Calculated properties

LuSi/6H-SiC(000$\bar{1}$) stack
functional: r2SCAN meta-GGA
areal energy density of the interface: 2.03 J/m^2

CoSn$_2$/AlN(10$\bar{1}$0) stack
functional: r2SCAN meta-GGA
areal energy density of the interface: 2.03 J/m^2

Au/GaN(10$\bar{1}$0) stack
functional: r2SCAN meta-GGA
areal energy density of the interface: 1.48 J/m^2

C$_{49}$-TiSi$_2$/Si(110) stack, with Pd segregated at the interface
functional: r2SCAN meta-GGA
areal energy density of the interface: 0.89 J/m^2

WIr$_3$/ZnO(10$\bar{1}$0) stack
functional: r2SCAN meta-GGA
areal energy density of the interface: 2.11 J/m^2

IrO$_2$/AlN(000$\bar{1}$) stack
functional: r2SCAN meta-GGA
areal energy density of the interface: -3.58 J/m^2

Sm/AlGaSb$_2$(001) stack
functional: r2SCAN meta-GGA
areal energy density of the interface: -2.65 J/m^2

Ta$_5$Si$_3$/ZnS(001) stack
functional: r2SCAN meta-GGA
areal energy density of the interface: 1.57 J/m^2

Pd$_2$Ge/H-terminated diamond(100) stack
functional: r2SCAN meta-GGA
areal energy density of the interface: 1.41 J/m^2

Rh$_2$Si/CdZnTe$_2$(001) stack
functional: r2SCAN meta-GGA
areal energy density of the interface: 1.19 J/m^2

V on AlSb(001)
functional: r2SCAN meta-GGA
areal energy density of the interface: 0.53 J/m^2

Au/Os
functional: r2SCAN meta-GGA
excess energy per unit interface area: 1.501 J/m^2
interfacial work of separation: 2.586 J/m^2

Hf$_3$Si$_2$/ZnS(001) stack
functional: r2SCAN meta-GGA
areal energy density of the interface: 0.36 J/m^2

YSn3 on AlGaN2(000-1)
functional: r2SCAN meta-GGA
areal energy density of the interface: 0.43 J/m^2

TiS/GaN(0001) stack
functional: r2SCAN meta-GGA
areal energy density of the interface: -0.05 J/m^2

Sr on β-Ga2O3(100)
functional: r2SCAN meta-GGA
areal energy density of the interface: -5.98 J/m^2

CoSi$_2$/N-terminated diamond(110) stack
functional: r2SCAN meta-GGA
areal energy density of the interface: 6.43 J/m^2

MgAu on InAlAs2(110)
functional: r2SCAN meta-GGA
areal energy density of the interface: 0.60 J/m^2

BaSi on Si(001), with segregated Se
functional: r2SCAN meta-GGA
areal energy density of the interface: -0.19 J/m^2

Er on 4H-SiC(000-1)
functional: r2SCAN meta-GGA
areal energy density of the interface: 0.91 J/m^2

V$_3$Si/Si(100) stack, with Sn segregated at the interface
functional: r2SCAN meta-GGA
areal energy density of the interface: 1.20 J/m^2

ScB$_2$/Ge(110) stack
functional: r2SCAN meta-GGA
areal energy density of the interface: 0.95 J/m^2

In/Ga$_2$AsP(001) stack
functional: r2SCAN meta-GGA
areal energy density of the interface: 0.36 J/m^2

Fe$_3$Si/InP(110) stack
functional: r2SCAN meta-GGA
areal energy density of the interface: 1.41 J/m^2

TaCo$_3$/4H-SiC(0001) stack
functional: r2SCAN meta-GGA
areal energy density of the interface: 1.22 J/m^2

Nb on SiGe(001)
functional: r2SCAN meta-GGA
areal energy density of the interface: -0.06 J/m^2

ZrPt$_3$/6H-SiC(0001) stack
functional: r2SCAN meta-GGA
areal energy density of the interface: 1.29 J/m^2

GdSi/Si(110) stack, with Zn segregated at the interface
functional: r2SCAN meta-GGA
areal energy density of the interface: 0.85 J/m^2

NbB$_2$/α-Ga$_2$O$_3$(0001) stack
functional: r2SCAN meta-GGA
areal energy density of the interface: 0.55 J/m^2

PdCoO$_2$/β-Ga$_2$O$_3$(100) stack
functional: r2SCAN meta-GGA
areal energy density of the interface: 0.47 J/m^2

IrO$_2$/BP(001) stack
functional: r2SCAN meta-GGA
areal energy density of the interface: -2.09 J/m^2

Ta3Sn on Si(110)
functional: r2SCAN meta-GGA
areal energy density of the interface: 0.66 J/m^2